Computed values

Formula & Space group & System & Method & Result \\
\hline
Ti4Al & P21/m & - & r²SCAN & maximum on-site magnetic moment 0.57 μB; magnetisation μ$_{0M}$ 0.00 T; unsigned degree of spin polarisation at E$_F$ 0.00 % \\
SrMgSi & Pnma & (102) surface & r²SCAN & surface energy γ 0.8 J/m² \\